Calculated properties

adsorbate-free β-Si3N4(0001), surface N atom (bonded to 3 Si; 0.4 Å below the adsorbate-free surface's top heavy atom) beside reacted CHF3 (split into CHF (on N) and 2 × F (on Si)), θ = 0.67 nm⁻² by HSE06 ΔSCF on r2SCAN+rVV10 geometries (remark: its lab check passed, but had no case like this; the surface is metastable, as it has a lower form; other products may be lower) => N 1s binding energy (referenced to the vacuum level of the adsorbate-free surface, calibrated to one measured line) 403.49 eV, XPS chemical shift of N 1s from the substrate component 0.83 eV